Computed values

| formula | space group | system | method | remark | result |
|---|---|---|---|---|---|
| monoclinic Cu₂GeSTe₃Zn | #8 | - | HSE06 | - | calculated smallest direct gap 0.667 eV |
| monoclinic CaMgSrTe₃ | #15 | - | CAM-B3LYP | - | bulk modulus 40 GPa |
| orthorhombic ordered Ta₀.₅Nb₀.₅P | #25 | (010)-plane biaxial strain: -0.75% | PET-OMat-S (machine-learned potential) | - | energy relative to the unstrained cell 1.741 meV/atom; mean in-plane stress, positive in tension -2.316 GPa |
| tetragonal InTa₃ | #123 | - | PET-OMAD-S (machine-learned potential) | without LO-TO splitting | highest zone-center phonon frequency 187 cm-1 |